Calculated properties

r2SCAN+rVV10 with HSE06 band edges gives the tetragonal NbP(101)/rhombohedral Ba3As2O8(0001) interface (remark: this method failed a lab check: a barrier's change between two metals on one substrate) a φ_Bn of 4.03 eV and a φ_Bp of 2.24 eV.